DFT results

With r2SCAN, we obtain for Ir6LiAl5 [Cmmm, no. 65] (+1.5% uniaxial strain along [001], other dimensions held) (remark: doubtful) an elastic strain energy of 3.618 meV/atom.

With optB88-vdW, we obtain for ScV2B6 [P6/mmm, no. 191] (P6/mmm order with 42% unlike pairs) (remark: doubtful: it includes the strain energy of another functional's geometry) an energy relative to the P6/mmm ordering with 50% unlike pairs of -13.37 meV/atom.

Calculations on ordered Cs0.5Rb0.5H [P4/mmm, no. 123] (-2.4% biaxial strain in the (110) plane) with PBEsol+D3(BJ) yield a mean atomic volume of 22 A^3/atom.

When HgTe (F-43m) at ambient pressure is measured, the refractive index is 3.7. With PBEsol, we obtain for HgTe [P6_3/mmc, no. 194] (at 4 GPa) a refractive index at 589 nm of 4.323, a refractive index at 193 nm of 1.331 and an extinction coefficient at 193 nm of 1.661.